First-principles data

According to r²SCAN+U, 3R-silver chromite has a specific heat at constant volume at 298 K of 0.396 J/(g K). According to r²SCAN+rVV10, BaInBF$_6$ [P1, triclinic] has a specific heat at constant volume at 298 K of 0.472 J/(g K). At the r²SCAN+U level, Mn2SnO4 [Imma] shows a specific heat at constant volume at 298 K of 0.475 J/(g K). At the r2SCAN level, Y2As4O9 [P-1] shows a specific heat at constant volume at 298 K of 0.466 J/(g K). According to r²SCAN+U, NiCoFeO4 [Imma] has a specific heat at constant volume at 298 K of 0.539 J/(g K). At the r2SCAN level, sodium aluminum tungstate [C2/c, monoclinic] shows a specific heat at constant volume at 298 K of 0.399 J/(g K). At the r²SCAN+rVV10 level, cesium selenocyanate [Pnma, orthorhombic] shows a specific heat at constant volume at 298 K of 0.342 J/(g K). At the r²SCAN+rVV10 level, Bi$_2$MgSr$_2$ [Cmc2$_1$, orthorhombic] shows a specific heat at constant volume at 298 K of 0.196 J/(g K).